[r2SCAN+rVV10] orthorhombic K2TiTe2Se (Cmc2_1): polar well depth = 11.2 meV/atom, polarization switching barrier = 11.2 meV/atom
[r2SCAN+rVV10, an upper bound] monoclinic Sn2P2S6 (tin hexathiohypodiphosphate) (Pc): polar well depth = 3.5 meV/atom, polarization switching barrier = 7.1 meV/atom